{"compound": "half-Heusler TaIrSn", "method": "the study of doping limits (r²SCAN, against HSE06's band edges)", "p-type doping limit above the valence-band top [eV]": -0.06, "n-type doping limit below the conduction-band bottom [eV]": -0.16}
{"compound": "Li4UO5", "space_group": "#87", "system": "ion: H, by: interstitial, directions: 3", "method": "a search for hops corrected in HSE06 (with a learned potential, which alone relaxed some or all structures)", "migration barrier for interstitial H in all three directions, by HSE06 [eV]": 0.44}
{"compound": "Pt3AlGeSi", "space_group": "#14", "system": "(100) surface, slab: large", "method": "the study of adsorption in BEEF-vdW (on RPBE's structures)", "spread of the adsorption energy of H over BEEF-vdW's ensemble [eV]": 0.14, "spread of the adsorption energy of CO over BEEF-vdW's ensemble [eV]": 0.16, "spread of the adsorption energy of H less that of CO over BEEF-vdW's ensemble [eV]": 0.12}
{"compound": "VP2O7", "space_group": "P-1", "method": "DFT-r2SCAN", "bulk modulus [GPa]": 69}
{"compound": "YZrN2", "space_group": "P4/nmm", "system": "(110) surface", "method": "DFT-r2SCAN", "surface energy [J/m2]": 1.24}
{"compound": "TiNb7N12", "space_group": "Pm", "system": "compare: mixture", "method": "DFT-PBEsol", "volume in PBEsol [Å³ per atom]": 9.68, "formation energy in PBEsol [eV per atom]": -1.147}
{"compound": "MoGa3Al12Sb15P", "space_group": "#160", "method": "r²SCAN+rVV10", "remark": "the magnetic order is undecided", "largest atomic moment [μB]": 1.85, "magnetisation [T]": 0.04, "lead of parallel spins over the best other order [meV per magnetic atom]": -4}
{"compound": "RbNbSe2", "space_group": "Pnma", "method": "r²SCAN+rVV10", "energy of the cheapest swap of two unlike atoms [eV]": 4.18}
{"compound": "CsAgHg2Si2Te6", "space_group": "#2", "method": "r²SCAN+rVV10", "density [g/cm³]": 5.92, "energy above competing phases [meV/atom]": 27, "cohesive energy [eV/atom]": 2.81}
{"compound": "LiVO2(OH)2", "space_group": "#5", "method": "DFT-HSE06", "theoretical least direct gap [eV]": 5.52}
{"compound": "B2 MgTl", "space_group": "Pm-3m", "system": "(111) surface", "method": "DFT-r2SCAN", "work function [eV]": 3.74}
{"compound": "calcium nickel nitride", "space_group": "#131", "method": "OFR2", "formation energy [eV/atom]": -0.76}